hcp ruthenium metal; r2SCAN; formation energy 0.00 eV/atom
Sr2CaHgHf2ZrTiO12 (P1); r2SCAN; formation energy -3.24 eV/atom
NiPt3S4 (P42/m); r2SCAN; formation energy -0.51 eV/atom
Nd2AlTiO5N (P21/m); r2SCAN+rVV10; formation energy -3.31 eV/atom
CuPdO2 (I41/amd); r2SCAN+U; formation energy -0.74 eV/atom
CaMgZn4Al4Ge4 (P-3m1); r2SCAN; formation energy -0.20 eV/atom
W4P3Te2 (R3m); r2SCAN+D4; formation energy -0.28 eV/atom
indium monosulfide (R3m); r2SCAN+rVV10; formation energy -0.69 eV/atom [measured: InS (Pnnm): formation enthalpy = -133.9 kJ/mol (298 K)]